Relaxed structures from a DFT study of Zn(C2H5)2 adsorbed on Ru(0001) precovered with 5.9 Cl per nm²

They can include metastable forms and reference structures, such as a clean host or a free molecule. Learned potentials proposed many of the starting structures, and made any amorphous part.

A slab (C4Cl6H10Ru64Zn), relaxed in rev-vdW-DF2 with the first 32 atoms held:
85
Lattice="10.8425 0 0 -5.4212 9.3898 0 0 0 25" pbc="T T F"
Ru 0 1.565 6
Ru 2.711 1.565 6
Ru 5.421 1.565 6
Ru 8.132 1.565 6
Ru -1.355 3.912 6
Ru 1.355 3.912 6
Ru 4.066 3.912 6
Ru 6.777 3.912 6
Ru -2.711 6.26 6
Ru 0 6.26 6
Ru 2.711 6.26 6
Ru 5.421 6.26 6
Ru -4.066 8.607 6
Ru -1.355 8.607 6
Ru 1.355 8.607 6
Ru 4.066 8.607 6
Ru 1.355 0.783 8.138
Ru 4.066 0.783 8.138
Ru 6.777 0.783 8.138
Ru 9.487 0.783 8.138
Ru 0 3.13 8.138
Ru 2.711 3.13 8.138
Ru 5.421 3.13 8.138
Ru 8.132 3.13 8.138
Ru -1.355 5.477 8.138
Ru 1.355 5.477 8.138
Ru 4.066 5.477 8.138
Ru 6.777 5.477 8.138
Ru -2.711 7.825 8.138
Ru 0 7.825 8.138
Ru 2.711 7.825 8.138
Ru 5.421 7.825 8.138
Ru 2.707 6.263 10.246
Ru -0.004 1.545 10.259
Ru 2.722 1.561 10.254
Ru 5.429 1.561 10.277
Ru 8.141 1.557 10.28
Ru -1.345 3.912 10.258
Ru 1.357 3.936 10.284
Ru 4.068 3.914 10.263
Ru 6.78 3.9 10.274
Ru -2.7 6.262 10.268
Ru 0.02 6.253 10.284
Ru 5.418 6.262 10.276
Ru -4.065 8.604 10.254
Ru -1.346 8.606 10.282
Ru 1.369 8.598 10.258
Ru 4.056 8.593 10.282
Ru 1.379 0.792 12.294
Ru 6.778 0.755 12.326
Ru -0.014 3.087 12.31
Ru 2.705 3.11 12.3
Ru 8.136 3.146 12.309
Ru 5.399 3.163 12.33
Ru -1.362 5.464 12.315
Ru 4.057 5.459 12.34
Ru 6.794 5.472 12.292
Ru -2.744 7.827 12.32
Ru 0.035 7.836 12.332
Ru 2.703 7.79 12.328
Ru 4.066 0.794 12.35
Ru 9.488 0.783 12.357
Ru 1.346 5.48 12.405
Ru 5.452 7.83 12.361
Cl 2.571 1.711 14.303
Cl -2.568 4.713 14.283
Cl 0.176 9.355 14.293
Cl -0.835 1.904 14.431
Cl 4.893 4.4 14.377
Cl -4.011 7.779 14.41
C 1.192 5.103 14.541
Zn 3.874 8.366 14.554
H 0.556 4.216 14.684
H 2.219 4.8 14.794
H -0.305 6.542 15.243
H 1.373 7.106 15.401
C 0.725 6.221 15.458
H 0.746 5.865 16.505
C 3.822 8.275 16.525
H 3.41 6.135 16.757
H 5.136 6.54 16.769
H 2.825 8.625 16.834
H 4.558 9.026 16.855
C 4.141 6.89 17.082
H 4.13 6.897 18.186

A slab (C4Cl6H10Ru64Zn), relaxed in rev-vdW-DF2 with the first 32 atoms held:
85
Lattice="10.8425 0 0 -5.4212 9.3898 0 0 0 25" pbc="T T F"
Ru 0 1.565 6
Ru 2.711 1.565 6
Ru 5.421 1.565 6
Ru 8.132 1.565 6
Ru -1.355 3.912 6
Ru 1.355 3.912 6
Ru 4.066 3.912 6
Ru 6.777 3.912 6
Ru -2.711 6.26 6
Ru 0 6.26 6
Ru 2.711 6.26 6
Ru 5.421 6.26 6
Ru -4.066 8.607 6
Ru -1.355 8.607 6
Ru 1.355 8.607 6
Ru 4.066 8.607 6
Ru 1.355 0.783 8.138
Ru 4.066 0.783 8.138
Ru 6.777 0.783 8.138
Ru 9.487 0.783 8.138
Ru 0 3.13 8.138
Ru 2.711 3.13 8.138
Ru 5.421 3.13 8.138
Ru 8.132 3.13 8.138
Ru -1.355 5.477 8.138
Ru 1.355 5.477 8.138
Ru 4.066 5.477 8.138
Ru 6.777 5.477 8.138
Ru -2.711 7.825 8.138
Ru 0 7.825 8.138
Ru 2.711 7.825 8.138
Ru 5.421 7.825 8.138
Ru -1.342 8.614 10.245
Ru 0.008 1.561 10.27
Ru 2.722 1.562 10.284
Ru 5.416 1.575 10.294
Ru 8.147 1.568 10.265
Ru -1.353 3.91 10.263
Ru 1.365 3.919 10.263
Ru 4.068 3.907 10.304
Ru 6.782 3.909 10.254
Ru 2.727 6.239 10.303
Ru 5.406 6.241 10.28
Ru -2.708 6.262 10.254
Ru 0.005 6.257 10.261
Ru -4.06 8.614 10.258
Ru 1.363 8.597 10.262
Ru 4.074 8.6 10.262
Ru 1.355 0.793 12.321
Ru 6.809 0.777 12.292
Ru 9.474 0.759 12.314
Ru -0.003 3.111 12.304
Ru 8.129 3.14 12.31
Ru -1.333 5.477 12.297
Ru 1.313 5.489 12.347
Ru 6.78 5.48 12.321
Ru -2.719 7.833 12.285
Ru -0.02 7.845 12.302
Ru 2.721 7.838 12.316
Ru 5.456 7.823 12.314
Ru 4.081 0.746 12.367
Ru 2.704 3.118 12.364
Ru 5.453 3.155 12.384
Ru 4.03 5.51 12.428
Cl 8.237 0.009 14.281
Cl 1.252 2.189 14.307
Cl -3.943 7.278 14.286
Cl 6.955 3.583 14.358
Cl -0.198 5.281 14.368
Cl -0.646 8.898 14.394
Zn 4.162 2.453 14.586
C 4.022 5.93 14.569
H 4.371 6.965 14.695
H 4.862 5.28 14.871
H 2.025 6.451 15.264
H 2.389 4.717 15.407
C 2.823 5.725 15.473
C 4.387 2.116 16.521
H 3.135 5.882 16.521
H 5.358 1.595 16.555
H 3.613 1.374 16.777
H 5.092 4.075 17.208
C 4.365 3.297 17.485
H 3.375 3.77 17.533
H 4.618 2.97 18.509

A slab (C4Cl6H10Ru64Zn), relaxed in rev-vdW-DF2 with the first 32 atoms held:
85
Lattice="10.8425 0 0 -5.4212 9.3898 0 0 0 25" pbc="T T F"
Ru 0 1.565 6
Ru 2.711 1.565 6
Ru 5.421 1.565 6
Ru 8.132 1.565 6
Ru -1.355 3.912 6
Ru 1.355 3.912 6
Ru 4.066 3.912 6
Ru 6.777 3.912 6
Ru -2.711 6.26 6
Ru 0 6.26 6
Ru 2.711 6.26 6
Ru 5.421 6.26 6
Ru -4.066 8.607 6
Ru -1.355 8.607 6
Ru 1.355 8.607 6
Ru 4.066 8.607 6
Ru 1.355 0.783 8.138
Ru 4.066 0.783 8.138
Ru 6.777 0.783 8.138
Ru 9.487 0.783 8.138
Ru 0 3.13 8.138
Ru 2.711 3.13 8.138
Ru 5.421 3.13 8.138
Ru 8.132 3.13 8.138
Ru -1.355 5.477 8.138
Ru 1.355 5.477 8.138
Ru 4.066 5.477 8.138
Ru 6.777 5.477 8.138
Ru -2.711 7.825 8.138
Ru 0 7.825 8.138
Ru 2.711 7.825 8.138
Ru 5.421 7.825 8.138
Ru 4.061 8.608 10.244
Ru 0.004 1.563 10.264
Ru 2.716 1.562 10.262
Ru 5.416 1.57 10.264
Ru 8.143 1.568 10.262
Ru -1.342 3.929 10.3
Ru 1.348 3.909 10.265
Ru 4.072 3.916 10.265
Ru 6.783 3.916 10.265
Ru -2.681 6.248 10.28
Ru 0.004 6.259 10.304
Ru 2.715 6.263 10.285
Ru 5.416 6.257 10.257
Ru -4.066 8.601 10.259
Ru -1.353 8.607 10.251
Ru 1.353 8.589 10.295
Ru 9.481 0.75 12.309
Ru 1.347 0.802 12.301
Ru 4.06 0.775 12.307
Ru 6.769 0.809 12.293
Ru 2.733 3.137 12.297
Ru 5.449 3.128 12.316
Ru 8.118 3.128 12.317
Ru 4.062 5.463 12.319
Ru 6.765 5.508 12.315
Ru -2.704 7.823 12.322
Ru 5.419 7.808 12.29
Ru 0.011 3.084 12.351
Ru -1.362 5.427 12.429
Ru 1.37 5.471 12.358
Ru -0.036 7.837 12.381
Ru 2.734 7.849 12.367
Cl 6.719 2.439 14.282
Cl 2.912 4.652 14.297
Cl 6.477 6.99 14.296
Cl -1.201 8.909 14.345
Cl 0.877 1.868 14.375
Cl 3.433 9.048 14.407
C -1.688 5.251 14.584
Zn 1.225 7.087 14.572
H -2.745 4.986 14.722
H -1.594 6.317 14.85
H -1.093 3.322 15.401
H 0.229 4.508 15.385
C -0.856 4.388 15.515
C 1.197 7.252 16.536
H -1.09 4.662 16.561
H 1.207 8.34 16.714
H 0.22 6.874 16.877
H 3.331 6.904 16.896
H 2.318 5.468 17.134
C 2.35 6.561 17.26
H 2.317 6.762 18.344

A slab (C4Cl6H10Ru64Zn), relaxed in rev-vdW-DF2 with the first 32 atoms held:
85
Lattice="10.8425 0 0 -5.4212 9.3898 0 0 0 25" pbc="T T F"
Ru 0 1.565 6
Ru 2.711 1.565 6
Ru 5.421 1.565 6
Ru 8.132 1.565 6
Ru -1.355 3.912 6
Ru 1.355 3.912 6
Ru 4.066 3.912 6
Ru 6.777 3.912 6
Ru -2.711 6.26 6
Ru 0 6.26 6
Ru 2.711 6.26 6
Ru 5.421 6.26 6
Ru -4.066 8.607 6
Ru -1.355 8.607 6
Ru 1.355 8.607 6
Ru 4.066 8.607 6
Ru 1.355 0.783 8.138
Ru 4.066 0.783 8.138
Ru 6.777 0.783 8.138
Ru 9.487 0.783 8.138
Ru 0 3.13 8.138
Ru 2.711 3.13 8.138
Ru 5.421 3.13 8.138
Ru 8.132 3.13 8.138
Ru -1.355 5.477 8.138
Ru 1.355 5.477 8.138
Ru 4.066 5.477 8.138
Ru 6.777 5.477 8.138
Ru -2.711 7.825 8.138
Ru 0 7.825 8.138
Ru 2.711 7.825 8.138
Ru 5.421 7.825 8.138
Ru 0.011 1.571 10.249
Ru 5.429 1.546 10.275
Ru 2.726 1.554 10.266
Ru 8.133 1.559 10.254
Ru -1.341 3.922 10.282
Ru 1.363 3.932 10.293
Ru 4.062 3.91 10.264
Ru 6.792 3.916 10.26
Ru -2.708 6.257 10.262
Ru 0.018 6.253 10.262
Ru 2.69 6.26 10.287
Ru 5.436 6.264 10.256
Ru -4.059 8.604 10.264
Ru -1.348 8.605 10.264
Ru 1.349 8.598 10.314
Ru 4.059 8.603 10.258
Ru 1.341 0.785 12.299
Ru 4.063 0.798 12.333
Ru 9.515 0.798 12.295
Ru 0.012 3.108 12.322
Ru 2.719 3.085 12.327
Ru 5.432 3.145 12.283
Ru 8.131 3.109 12.31
Ru -1.356 5.493 12.326
Ru 4.086 5.47 12.29
Ru 6.757 5.471 12.314
Ru -2.708 7.814 12.307
Ru 5.395 7.829 12.309
Ru 6.811 0.828 12.364
Ru 1.373 5.444 12.423
Ru -0.03 7.794 12.372
Ru 2.751 7.826 12.379
Cl 0.098 1.58 14.27
Cl 5.474 4.809 14.271
Cl -1.535 7.065 14.258
Cl 3.6 1.866 14.416
Cl 7.466 2.095 14.396
Cl 4.154 7.862 14.41
C 1.707 5.086 14.544
H 2.427 4.253 14.61
Zn 1.227 8.602 14.555
H 2.264 5.974 14.883
H -0.223 4.129 15.053
C 0.53 4.808 15.475
H 0.012 5.73 15.759
H 0.9 4.342 16.407
C 1.219 8.935 16.501
H 5.883 0.337 16.633
H 7.625 0.006 16.683
H 1.702 6.958 17.316
H -0.031 7.341 17.331
C 0.974 7.771 17.454
H 1.054 8.101 18.504

A slab (C4Cl6H10Ru64Zn), relaxed in rev-vdW-DF2 with the first 32 atoms held:
85
Lattice="10.8425 0 0 -5.4212 9.3898 0 0 0 25" pbc="T T F"
Ru 0 1.565 6
Ru 2.711 1.565 6
Ru 5.421 1.565 6
Ru 8.132 1.565 6
Ru -1.355 3.912 6
Ru 1.355 3.912 6
Ru 4.066 3.912 6
Ru 6.777 3.912 6
Ru -2.711 6.26 6
Ru 0 6.26 6
Ru 2.711 6.26 6
Ru 5.421 6.26 6
Ru -4.066 8.607 6
Ru -1.355 8.607 6
Ru 1.355 8.607 6
Ru 4.066 8.607 6
Ru 1.355 0.783 8.138
Ru 4.066 0.783 8.138
Ru 6.777 0.783 8.138
Ru 9.487 0.783 8.138
Ru 0 3.13 8.138
Ru 2.711 3.13 8.138
Ru 5.421 3.13 8.138
Ru 8.132 3.13 8.138
Ru -1.355 5.477 8.138
Ru 1.355 5.477 8.138
Ru 4.066 5.477 8.138
Ru 6.777 5.477 8.138
Ru -2.711 7.825 8.138
Ru 0 7.825 8.138
Ru 2.711 7.825 8.138
Ru 5.421 7.825 8.138
Ru -1.35 3.907 10.249
Ru 0.01 1.562 10.264
Ru 2.717 1.552 10.284
Ru 5.42 1.561 10.255
Ru 8.132 1.559 10.276
Ru 1.362 3.899 10.27
Ru 4.077 3.913 10.265
Ru 6.774 3.915 10.283
Ru -2.706 6.261 10.268
Ru -0.001 6.265 10.277
Ru 2.727 6.264 10.27
Ru 5.427 6.256 10.29
Ru -4.051 8.605 10.272
Ru -1.357 8.611 10.285
Ru 1.364 8.605 10.269
Ru 4.068 8.601 10.278
Ru 1.333 0.774 12.329
Ru 4.085 0.798 12.338
Ru 6.754 0.8 12.323
Ru 9.501 0.769 12.314
Ru -0.019 3.133 12.314
Ru 2.711 3.14 12.311
Ru 5.426 3.114 12.324
Ru 8.167 3.145 12.319
Ru -1.355 5.444 12.315
Ru 4.052 5.448 12.334
Ru 1.38 5.458 12.298
Ru 6.794 5.503 12.342
Ru -2.711 7.79 12.339
Ru 0.028 7.828 12.326
Ru 2.669 7.835 12.343
Ru 5.411 7.842 12.319
Cl -0.042 0.108 14.283
Cl 5.387 1.627 14.276
Cl -1.287 3.854 14.272
Cl 2.793 4.571 14.277
Cl -3.408 6.687 14.383
Cl 1.33 7.687 14.387
H 8.156 1.505 15.57
H 4.693 6.556 15.565
C 8.121 1.325 16.659
C 4.714 6.432 16.66
H 4.892 5.36 16.855
H 7.082 1.535 16.968
H 2.559 6.338 16.977
H 5.599 6.978 17.022
Zn 3.032 8.813 16.95
H -0.709 2.113 17.056
H 8.85 3.323 17.224
C 3.422 6.935 17.316
C 9.094 2.26 17.391
H 3.473 6.805 18.411
H 9.081 2.097 18.479
